Calculated properties

Measurements on BP (zincblende, F-43m) at ambient pressure find an electron mass of 0.67 m_e (300 K).
Q: What does r²SCAN give for cubic boron phosphide (under 10 GPa pressure)?
A: The electron effective mass is 0.30 m_e.

Q: What does revTPSS give for Mg2SiO4 (Fd-3m) (at 2.5 GPa)?
A: The electron effective mass is 0.37 m_e.

Task: estimate the LDA result for defect chalcopyrite cadmium gallium telluride.
Answer: electron effective mass 0.30 m_e

Q: What does PBE+D3(BJ) give for CdZn3O4 (P-43m) (on the lattice of MgZn3O4)?
A: The electron effective mass is 0.11 m_e.

Task: estimate the LDA result for InSc2N3 (I4/mmm) (biaxially strained by +1.5% in the (001) plane) (remark: doubtful).
Answer: electron effective mass 0.31 m_e

Task: estimate the GLLB-SC result for rosiaite-type strontium metaantimonate.
Answer: electron effective mass 0.50 m_e

Task: estimate the r²SCAN result for ZnBa2N2 (I4/mmm) (remark: doubtful).
Answer: electron effective mass 0.77 m_e

Q: What does LDA give for AlBNAs (R3m) (remark: doubtful: the gap is so narrow that the bands may be inverted)?
A: The electron effective mass is 0.34 m_e.